InPt$_{4}$Gd (space group C222$_{1}$, orthorhombic)
functional: r2SCAN
remark: the magnetic order is undecided
maximum atomic magnetic moment μ$_{max}$: 7.01 μ_B
saturation magnetisation μ_0M_s: 0.75 T
unsigned degree of spin polarisation at E$_{F}$: 4 %
energetic preference for ferromagnetism over the lowest-lying alternative ordering: 0.0 meV per magnetic atom

FeSbO$_{4}$ (space group P$\bar{4}$2$_{1}$m, tetragonal)
functional: a study of an altermagnet's splitting in HSE06 (with r2SCAN's k-mesh correction)
remark: from a coarse k-mesh
average altermagnetic spin splitting (HSE06): 0.140 eV

CrCdKO$_{3}$ (space group P3m1, trigonal)
functional: r2SCAN
E$_{f}$: -1.74 eV/atom

VFeF$_{6}$ (space group R$\bar{3}$, rhombohedral), transition: Curie
functional: r2SCAN+U fit to orders, Monte Carlo
Curie temperature from exchange parameters fitted to energies of magnetic configurations: 151 K